Computed values

When a (01$\bar{1}$1) slab of dizirconium carbide in P$\bar{3}$m1 is calculated with r2SCAN, the electron work function is 3.6 eV.

We ran r2SCAN+rVV10 on Sc$_5$Sb$_4$S in I4/mmm and found that its bulk elastic modulus is 76 GPa.

When HfTaRe in P4/nmm is calculated with r2SCAN, the mass density is 16.80 g/cc, the E$_{compound}$ − E$_{competing}$ phases is 79 meV atom⁻¹, the atomisation energy per atom is 7.60 eV/atom and the electronic density of states at the Fermi level N(E$_F$) is 0.33 per eV per atom.

We ran HSE06 on ZnGa$_3$ON$_3$ in P1 and found that its N$_v$*K* (electrons, HSE06) is 1, its effective mass m* of electrons along the axis of smallest mass from the HSE06 hybrid functional is 0.21 mₑ, its effective mass m* of electrons along the axis of largest mass from the HSE06 hybrid functional is 0.22 mₑ, its smallest HSE06 direct gap between the first and second conduction bands near the band edge is 1.89 eV, its assured Fermi surface complexity factor for electrons from HSE06 is 1 and its assured electron density-of-states effective mass (HSE06) is 0.21 mₑ.

When Mg$_2$IrCu$_3$ in R$\bar{3}$m is calculated with r2SCAN, the mass density is 8.26 g/cc, the E$_{compound}$ − E$_{competing}$ phases is -18 meV atom⁻¹, the atomisation energy per atom is 3.92 eV/atom and the electronic density of states at the Fermi level N(E$_F$) is 0.42 per eV per atom.

We ran r2SCAN on Zr$_3$Si$_2$ in P4/mbm and found that its ⟨γ⟩_Wulff is 2.037 J/m², its Wulff shape flatness is 1.03, its Wulff shape elongation is 1, its sphericity (Wulff construction) is 0.96 and its E$_f$ of a 5 nm nanoparticle is -0.632 eV/atom.

We ran r2SCAN on a (101) slab of Ru$_3$Si in P4/mmm and found that its E$_{surf}$ is 2.6 J/m².

When a (001) slab of NiCu$_2$H in P4/nmm is calculated with BEEF-vdW, on RPBE's structures, the BEEF-vdW-computed energy of adsorption for OH is 0.53 eV, the E$_{ads}$(Cl) from BEEF-vdW is -0.39 eV and the ΔΔE_ads(Cl − OH) from DFT with BEEF-vdW is -0.92 eV.